First-principles data

compound & symmetry & system & functional & surface energy per unit area [J/m2] \\
\hline
CoGa3 & P42/mnm & (212) surface, no spin & r²SCAN & 1.2 \\
AgOF(001) & P-1 & - & r²SCAN & 0.1 \\